First-principles data

## alpha-germanium monoselenide [#62], Li-for-Ge substitution
DD-RSH-CAM results
d_min(Li–Se), q = -1: 2.51 Å
magnitude of the Li displacement from its lattice site for defect charge -1: 0.15 Å